Calculated properties

Formula  Symmetry  Theory  Lowest zone-center optical phonon frequency (negative if imaginary) [1/cm]
ZrTa$_2$N$_3$  P-62m  PET-OMAD-S (machine-learned potential)  169.7